Calculations on a neutral aluminum vacancy defect (VAl) (site 2 of 2) in GaAl6As7 in #146 (56-atom cell) with HSE06 hybrid DFT yield a mean radial displacement of the defect's first coordination shell (positive outward) of -0.048 Å and a maximum host-atom displacement of 0.084 Å.
With r2SCAN+SOC, we obtain for a tantalum dopant on a titanium site (TaTi) in TiNb2 in #139 (1 in 9) a DOS near EF (about ±0.4 eV) of 1.510 states/eV per atom.
Calculations on Pd substituting for Ag in Sc4AgCu2Ga in R-3m (1 in 4) with WC (remark: doubtful: it includes the strain energy of another functional's geometry) yield a substitution energy E_sub of -1.39 eV.
With HSE06 hybrid DFT, we obtain for the (001) surface of Y2Te3 in Fddd (12.9 Å film) a CBM depth below vacuum of 3.70 eV.